Calculated properties

formula, space group, system, method, remark, luminescence band maximum for radiative capture of a hole by the defect with charge -1 [eV]
HfSiO4, I41/amd, Ti on Si's site, r2SCAN with HSE06 band edges, such peaks were too low in GaN; this method missed its lab check on levels, 4.77